First-principles data

Q: What does r2SCAN meta-GGA give for Y2W3O12 [P-1]?
A: The density is 6.65 g/cm³, the energy relative to competing phases is 15 meV/atom and the energy of cohesion is 6.75 eV/atom.
In the lab, Y2W3O12 (Pbcn) shows a density of 4.4 g/cm³.